Computed values

Rb3MnO4 (space group I-42m), at 0.5 GPa by mBEEF → magnetic moment 0.25 μB per atom
Co1 Mn1 Zn2 (space group I4/mmm), at 9 gigapascals by HSE06 → magnetic moment 1.28 μB per atom